DFT results

formula	space group	theory	remark	energy relative to the CuPt type structure [meV/atom]
CuNi	Cmmm, No. 65	PBE	doubtful: it includes the strain energy of another functional's geometry	49.74
InTi	P-6m2, No. 187	MACE-MPA-0 (machine-learned potential)	-	-19.36
L10 CoPt	P4/mmm	MEAM (force field)	-	-52.50
FeNi	Pm-3m, No. 221	EAM (force field)	-	-109.4
FePd	Pm-3m	MACE-MPA-0 (machine-learned potential)	not the ground state	48.37
AuPt	Pm-3m, No. 221	PET-MAD-S 1.6 (machine-learned potential)	-	95.11
CuPt	P4/mmm, No. 123	PET-MAD-S 1.6 (machine-learned potential)	-	18.85
AlTa	Pm-3m, No. 221	PET-OMAD-S (machine-learned potential)	-	163.6
CuAu-type NiPt	-	revPBE	doubtful: it includes the strain energy of another functional's geometry	-35.74
CuW	P4/nmm, No. 129	MACE-MPA-0 (machine-learned potential)	-	-80.80
RhCo	P-6m2	r2SCAN	doubtful: it includes the strain energy of another functional's geometry	-22.25
CoRu	Pm-3m, No. 221	r2SCAN	doubtful	-37.52
CoFe	Cmmm, No. 65	MACE-MPA-0 (machine-learned potential)	-	-63.22
γ-CuTi	-	PBEsol	doubtful: it includes the strain energy of another functional's geometry	-255.9
TiMg	Pm-3m	PET-OMat-S (machine-learned potential)	-	44.68